First-principles data

PBEsol with a finer k-mesh on r2SCAN+rVV10 geometries run on orthorhombic (Pca2_1) Hf0.5Zr0.5O2(001) ferroelectric capacitor with W(110) electrodes at zero bias, 8 cation planes thick, ordered alloy, bcc W strained to fit the film, abrupt single-domain model, polarization counted from cubic fluorite, with Nb in place of all the outermost cations and 1/2 O added for each outermost cation at its top interface, at the bottom electrode (remark: the same calculation in r2SCAN+rVV10 missed its lab check; includes any change in the interface's bonding) finished: ΔΦB for electrons (P away from electrode − P toward electrode) = -0.46 eV
TASK on r2SCAN+rVV10 geometries run on a shorted capacitor of polar (Pca21) HfO2 (001) between Ti-ended TiN(111) electrodes, 8 cation planes thick, rock-salt TiN strained to fit the film, abrupt single-domain model, polarization counted from cubic fluorite, with 1/2 O added and 1/2 H added for each outermost cation at its top interface, at the top electrode (remark: the same calculation in r2SCAN+rVV10 missed its lab check; includes any change in the interface's bonding) finished: ΔΦB for electrons (P away from electrode − P toward electrode) = 0.04 eV
RPBE on r2SCAN+rVV10 geometries run on MFM capacitor at V = 0 (film: Pca21 Hf0.5Zr0.5O2 (001), both electrodes: HfN (111) with N termination), 8 cation planes thick, ordered alloy, rock-salt HfN strained to fit the film, abrupt single-domain model, polarization counted from cubic fluorite (remark: the same calculation in r2SCAN+rVV10 missed its lab check; the electrode is strained by up to 5.3%; an electrode reconstructed; sensitive to spin; includes any change in the interface's bonding) finished: ΔΦB for electrons (P away from electrode − P toward electrode) = 0.63 eV
RPBE on r2SCAN+rVV10 geometries run on a shorted capacitor of wurtzite AlN (0001) between Cr(001) electrodes, 8 cation planes thick, bcc Cr strained to fit the film, abrupt single-domain model (remark: the same calculation in r2SCAN+rVV10 missed its lab check; sensitive to spin; includes any change in the interface's bonding) finished: ΔΦB for electrons (P away from electrode − P toward electrode) = -0.03 eV